According to GGA-PBE, a (11-20) film of ScB2 (about 11 Å thick) has a density of states within about 0.2 eV of the Fermi level of 0.377 states/eV per atom.
At the GGA-PBEsol level, TiAlO3(11-20) surface (R3c) (5.0 Å thick film) shows a density of states within about 0.2 eV of the Fermi level of 0.285 states/eV per atom, a spin polarisation near the Fermi level of 99.58 % and a largest spin moment on one atom of 0.725 μB.
According to GGA-PBE, a slab model of the (001) surface of ZrC (roughly 12 angstroms thick) has a density of states within about 0.2 eV of the Fermi level of 0.166 states/eV per atom.
At the GGA-PBE level, FePd(10-10) surface (R-3m) (5.5 Å thick film) shows a density of states within about 0.2 eV of the Fermi level of 0.951 states/eV per atom, a spin polarisation near the Fermi level of -63.62 % and a largest spin moment on one atom of 3.031 μB.
At the GGA-PBEsol level, RePtS2Te2(110) surface (Imm2) (10.2 Å thick film) shows a density of states within about 0.2 eV of the Fermi level of 0.379 states/eV per atom.
According to LDA, Heusler Ni2MnSn has a density of states within about 0.2 eV of the Fermi level of 0.669 states/eV per atom, a mean Fermi velocity of 4.317 10⁵ m/s, a spin polarisation near the Fermi level of -26.93 % and a largest spin moment on one atom of 3.608 μB.
At the GGA-PBEsol level, the (001) surface of Ni3In2Bi2 (C2/m) (15.4 Å film) shows a density of states within about 0.2 eV of the Fermi level of 0.502 states/eV per atom.
At the revPBE level, a slab model of the (110) surface of HfRu (roughly 11 angstroms thick) shows a density of states within about 0.2 eV of the Fermi level of 0.584 states/eV per atom.
According to GGA-PBEsol, TaWMo(11-20) surface (P3m1) (4.5 Å thick film) has a density of states within about 0.2 eV of the Fermi level of 1.218 states/eV per atom.
At the r2SCAN+SOC level, the (100) surface of HfPtGe2 (Pmn21) (5.7 Å film) (remark: doubtful) shows a density of states within about 0.2 eV of the Fermi level of 0.275 states/eV per atom.
At the GGA-PBEsol level, Ir3Ni2 (C2/m) shows a density of states within about 0.2 eV of the Fermi level of 1.371 states/eV per atom.
According to r2SCAN+rVV10, TaN(10-10) surface (P63/mmc) (10.0 Å thick film) has a density of states within about 0.2 eV of the Fermi level of 0.342 states/eV per atom.
According to GGA-PBE, Ti2HfCN2(110) surface (I4/mmm) (6.6 Å thick film) has a density of states within about 0.2 eV of the Fermi level of 0.281 states/eV per atom.
At the GGA-PBEsol level, PdAuIn4Sb4 (C222) (remark: doubtful) shows a density of states within about 0.2 eV of the Fermi level of 0.455 states/eV per atom.
According to GGA-PBEsol, TiAuAg2 (P4/mmm) has a density of states within about 0.2 eV of the Fermi level of 0.726 states/eV per atom, a spin polarisation near the Fermi level of 25.59 % and a largest spin moment on one atom of 0.707 μB.
At the r²SCAN level, rutile WO2(100) surface (10.0 Å thick film) shows a density of states within about 0.2 eV of the Fermi level of 0.305 states/eV per atom.
According to BLYP, V2RuCoSi2(100) surface (Pmn21) (7.4 Å thick film) has a density of states within about 0.2 eV of the Fermi level of 0.848 states/eV per atom.
At the optB86b-vdW level, a slab model of the (100) surface of IrSi (roughly 8 angstroms thick) shows a density of states within about 0.2 eV of the Fermi level of 0.647 states/eV per atom.
According to LDA, Fe3Al (Fm-3m) has a density of states within about 0.2 eV of the Fermi level of 0.972 states/eV per atom, a mean Fermi velocity of 2.245 10⁵ m/s, a spin polarisation near the Fermi level of -34.29 % and a largest spin moment on one atom of 2.294 μB. When it is measured, the ordered moment is 2.14 μB (D03, for Fe, the other Fe site, not Fe1).
At the LDA level, Ga3SbS4(100) surface (I4/mmm) (11.0 Å thick film) (remark: doubtful) shows a density of states within about 0.2 eV of the Fermi level of 0.372 states/eV per atom.
At the PBE+D3(BJ) level, a sheet of Sn2TeS2Se (Cm) (1 layer) shows a density of states within about 0.2 eV of the Fermi level of 0.198 states/eV per atom.
At the GGA-PBE level, ordered Hf0.6Ti0.4N(100) surface (C2/m) (4.5 Å thick film) shows a density of states within about 0.2 eV of the Fermi level of 0.520 states/eV per atom.
At the GGA-PBEsol level, the (010) surface of Sc3CoC4 (Immm) (4.3 Å film) shows a density of states within about 0.2 eV of the Fermi level of 0.554 states/eV per atom.
At the r²SCAN level, TiTaCN(11-20) surface (R3m) (6.1 Å thick film) shows a density of states within about 0.2 eV of the Fermi level of 0.408 states/eV per atom.